crystal	symmetry	system	method	result
Zn8SSe7	P3m1	-	GGA-PBEsol	lowest optical phonon at the zone centre (negative if imaginary) 25.57 cm⁻¹; mean lattice thermal conductivity at 300 K 13.50 W/(m K); lattice thermal conductivity across the c axis at 300 K 14.13 W/(m K); lattice thermal conductivity along the c axis at 300 K 12.25 W/(m K); mean lattice thermal conductivity at 300 K with a single isotope of each element 14.01 W/(m K)
Pb2SnSTe2	P3m1	+1.6% biaxial strain in the (0001) plane	PET-OMat-S (machine-learned potential)	volume 32.1 Å³/atom
Li2RaGeSe4	I-42m	+0.8% biaxial strain in the (001) plane	r²SCAN	volume 27.1 Å³/atom
Ba2HgO2Br2	C2/m	-	HSE	computed band gap 4.93 eV